Calculated properties

When a sheet of BN is calculated with LAK, the VBM depth below vacuum is 6.05 eV.
When an isolated sheet of Ga3As2N is calculated with HSE03, the VBM depth below vacuum is 4.98 eV.
We ran r²SCAN on an isolated sheet of HfZrTiS6 and found that its VBM depth below vacuum is 6.56 eV.
We ran HSE06@PBE on an isolated sheet of BiSbS3 (strained -1.6% along both in-plane axes) (remark: doubtful) and found that its VBM depth below vacuum is 6.46 eV.
When an isolated sheet of PTeAsSe2 (+1.5% in-plane uniaxial strain perpendicular to the shortest lattice vector) is calculated with PW91 (remark: doubtful: the k-points may have missed a band edge, or a crossing of bands), the VBM depth below vacuum is 4.50 eV.
We ran HSE06 on an isolated sheet of NiClI (strained +2.4% along both in-plane axes) (remark: doubtful) and found that its VBM depth below vacuum is 5.93 eV.
We ran PW91 on an isolated sheet of Mo2SeS3 (+1.6% uniaxial strain along the shortest lattice vector) and found that its VBM depth below vacuum is 5.79 eV.
We ran HSE03 on a sheet of InGaSe2 (+1.6% uniaxial strain along a shortest lattice vector) (remark: doubtful) and found that its VBM depth below vacuum is 6.22 eV.